| compound | symmetry | theory | volume [Å³/atom] |
|---|---|---|---|
| Si5GeC4 | Imm2 | DFT-r2SCAN | 12 |
| Y6GeTe3Se2 | C2/m, No. 12 | DFT-r2SCAN | 27 |
| BaLa2O2 | I4/mmm, No. 139 | DFT-PBEsol | 33 |
| SnGeS2Se2 | P222, No. 16 | DFT (LDA) | 26 |
| V6Mo | C2/m, No. 12 | DFT-PBEsol | 13 |
| PtPd6Ag2 | C2/m, No. 12 | EAM (force field) | 15 |
| V4ZnAlC2 | Amm2 | DFT-PBEsol | 12 |
| YNi2Zn4 | I4/mmm, No. 139 | DFT-r2SCAN | 14 |